DFT results

Within DFT-r2SCAN, Zn8Pd4Na [I4/mmm] is found to have a volume of 15.7 Å3/atom. Within r²SCAN+rVV10 with HSE06 band edges, K2Se(111) (Fm-3m) on a TiS2(0001) (P-3m1) substrate is found to have a VBO (K2Se relative to TiS2) of -0.0776 eV and a CBO (K2Se relative to TiS2) of 2.27 eV.